Computed values

Ta<sub>4</sub>SnC<sub>2</sub>As (11-20) surface (P-6m2), 4.9-Å-thick slab; HISS; work function: 3.99 eV
ZrCu<sub>3</sub> (0001) surface (P6<sub>3</sub>/mmc), 8.4-Å-thick slab; HISS; work function: 4.11 eV
PdAg<sub>2</sub> (001) surface (I4/mmm), 17.8-Å-thick slab; SCAN+rVV10 (remark: doubtful); work function: 4.50 eV
LaAuInGa<sub>2</sub>, thin film exposing the (100) face, ~9 Å thick ({100} of the parent tetragonal lattice), outermost Ga replaced by Al; GGA-PBEsol; work function: 4.08 eV